{"formula": "orthorhombic silicon carbide (SiC)", "sg": "Imm2", "case": "-1.6% biaxial strain parallel to (100)", "experimental value": "unstrained SiC (cubic, F-43m): smallest direct gap 6.0 eV (300 K)", "xc": "LC-ωPBE", "theoretical smallest valence-to-conduction band gap at the same k-point [eV]": 7.752}
{"formula": "cubic nickel zinc antimonide (Ni2ZnSb)", "sg": "Fm-3m", "xc": "GGA-PBEsol", "near-Fermi-level density of states (DOS, window half-width ≈ 0.2 eV) [states/eV per atom]": 0.354, "average v_F [10⁵ m/s]": 6.944, "isotropically averaged Drude plasma energy [eV]": 5.780, "orientationally averaged ρλ figure of merit [10⁻¹⁶ Ω m²]": 10.37}
{"formula": "monoclinic potassium lutetium gallium oxide (K2LuGaO4)", "sg": "P2/m", "xc": "HSE", "theoretical smallest valence-to-conduction band gap at the same k-point [eV]": 4.252}
{"formula": "YRh2B2", "sg": "Fddd", "xc": "PET-OMAD-S (machine-learned potential)", "ΔE_f [eV/atom]": -0.71}
{"formula": "tetragonal silicon tetrachloride (SiCl4)", "sg": "I-42m", "case": "constrained to the SiBr4 lattice", "xc": "DFT-LDA", "lowest optical phonon frequency at Γ (imaginary shown as negative) [cm^-1]": 23.63}
{"formula": "ZnS", "sg": "P3m1", "case": "+1% biaxial strain in the (10-10) plane", "xc": "r²SCAN", "lowest optical phonon frequency at Γ (imaginary shown as negative) [cm^-1]": 27.73}
{"formula": "ThCr2Si2-type SrCo2Si2", "sg": "I4/mmm", "xc": "r²SCAN", "ΔE_f [eV/atom]": -0.47}
{"formula": "orthorhombic Ti-Ta-Mo-W compound Ti3Ta6MoW2", "sg": "Immm", "xc": "PET-OMAD-S (machine-learned potential)", "ΔE_f [eV/atom]": -0.03}
{"formula": "monoclinic Ag4 Al1 Ge2 Pb1 Sr2", "sg": "C2", "xc": "GGA-PBEsol", "ΔE_f [eV/atom]": -0.31}
{"formula": "rhombohedral C5 Si2 Ti1 W2", "sg": "R3m", "xc": "MS1", "remark": "doubtful: it includes the strain energy of another functional's geometry", "ΔE_f [eV/atom]": 0.30}
{"formula": "NaCd2ScSe3S", "sg": "Cm", "xc": "HSE", "theoretical electronic band gap [eV]": 2.64}
{"formula": "Pb3CdTe4", "sg": "P4/mmm", "xc": "PET-MAD-S 1.6 (machine-learned potential)", "modulus of rigidity (Hill average) [GPa]": 20.86, "modulus of elasticity (Hill average) [GPa]": 53.28, "c11 [GPa]": 65.59, "c12 [GPa]": 40.32, "c13 [GPa]": 12.37, "c33 [GPa]": 97.52}